trigonal Zr2N (space group #164)
functional: r2SCAN meta-GGA
lowest zone-center optical phonon frequency (negative if imaginary): 146.1 cm-1

tetragonal BaSrTe2 (space group #123), -1% uniaxial deformation along [001]
functional: r2SCAN meta-GGA
avg. transverse strain ε_T: 0.119 %